CsHSi2O5 (Pnma) was studied in DFT (r2SCAN) (remark: has imaginary modes), where its phonon ω_min (imaginary modes negative) equals -553 1/cm and its maximum phonon wavenumber equals 1403 1/cm.
BiNiF5 (C2/c) was studied in r2SCAN+U (remark: has imaginary modes), where its phonon ω_min (imaginary modes negative) equals -22 1/cm, its maximum phonon wavenumber equals 581 1/cm and its frequency of the uppermost LO branch as q → 0 equals 572 1/cm.
Y2Hf2O5S2 (I4/mmm) was studied in DFT (r2SCAN) (remark: has imaginary modes), where its phonon ω_min (imaginary modes negative) equals -36 1/cm, its maximum phonon wavenumber equals 957 1/cm and its frequency of the uppermost LO branch as q → 0 equals 957 1/cm.
Within r2SCAN+rVV10, LiY(BH4)4 (P-42m) (remark: has imaginary modes) is found to have a phonon ω_min (imaginary modes negative) of -125 1/cm and a maximum phonon wavenumber of 2590 1/cm.
Ba3Bi2O7 (I4/mmm) was studied in DFT (r2SCAN) (remark: has imaginary modes), where its phonon ω_min (imaginary modes negative) equals -398 1/cm.
Within DFT (r2SCAN), Heusler ScPt2Al (remark: has imaginary modes) is found to have a phonon ω_min (imaginary modes negative) of -43 1/cm and a maximum phonon wavenumber of 326 1/cm.
LaAgTeS (R-3m) was studied in r2SCAN+rVV10 (remark: has imaginary modes), where its phonon ω_min (imaginary modes negative) equals -13 1/cm, its maximum phonon wavenumber equals 290 1/cm and its frequency of the uppermost LO branch as q → 0 equals 282 1/cm.
Within r2SCAN+U, Mg6NiCrO8 (P4/mmm) (remark: has imaginary modes) is found to have a phonon ω_min (imaginary modes negative) of -364 1/cm.
InCrF5 (Immm) was studied in r2SCAN+U (remark: has imaginary modes), where its phonon ω_min (imaginary modes negative) equals -181 1/cm, its maximum phonon wavenumber equals 704 1/cm and its frequency of the uppermost LO branch as q → 0 equals 704 1/cm.
BaZnO2 (Pna2_1) was studied in DFT (r2SCAN) (remark: has imaginary modes), where its phonon ω_min (imaginary modes negative) equals -15 1/cm, its maximum phonon wavenumber equals 596 1/cm and its frequency of the uppermost LO branch as q → 0 equals 596 1/cm.
Within r2SCAN+rVV10, TlAlCl4 (Pnma) (remark: has imaginary modes) is found to have a phonon ω_min (imaginary modes negative) of -21 1/cm, a maximum phonon wavenumber of 530 1/cm and a frequency of the uppermost LO branch as q → 0 of 530 1/cm.
Within DFT (r2SCAN), Cs3As5O9 (P31m) (remark: has imaginary modes) is found to have a phonon ω_min (imaginary modes negative) of -34 1/cm, a maximum phonon wavenumber of 875 1/cm and a frequency of the uppermost LO branch as q → 0 of 875 1/cm.